## epsilon-TiO
r²SCAN+U results
elastic constant (C11): 359 GPa
elastic constant (C12): 113 GPa
elastic constant (C13): 100 GPa
elastic constant (C33): 373 GPa
elastic constant (C44): 144 GPa